Within r²SCAN+rVV10, the reaction Hf(NMe2)4 → HfC8H24N4(H)* (in which the surface's O-H bond parts, with what it took from the surface in brackets; Hf(NMe2)4 = tetrakis(dimethylamido)hafnium) at a full inhibitor layer of butanoic acid (bound by nPrCOOH + OH* → C4H7O2* + H2O; 5.0 per nm²) on amorphous HfO2 with 6.7×10¹⁴ OH/cm² (1.19 nm² surface unit cell) (remark: not checked against measurements; a product has no bond to the surface, and might desorb; a surface atom is drawn up, over an unknown barrier; one patch of a glass that a learned potential made) is found to have a reaction energy (from the separated reactants to the adsorbed products) of 2.33 eV.